Computed values

Task: estimate the r2SCAN result for intermetallic NiRh₂Pt in I4̄m2.
Answer: resistivity times mean free path along worst axis 8.96 ×10⁻¹⁶ Ω m² and spin polarisation of current -32 %

Q: What does r2SCAN give for iridium in R3̄m?
A: The resistivity times mean free path along worst axis is 6.19 ×10⁻¹⁶ Ω m².

Task: estimate the r2SCAN result for ordered Zr₁.₅Ti₀.₅Pd in P4mm.
Answer: resistivity times mean free path along worst axis 16.8 ×10⁻¹⁶ Ω m²

Task: estimate the r2SCAN result for intermetallic Ti₅Mn₄Ga in P4/mmm.
Answer: resistivity times mean free path along worst axis 39.6 ×10⁻¹⁶ Ω m² and spin polarisation of current -19 %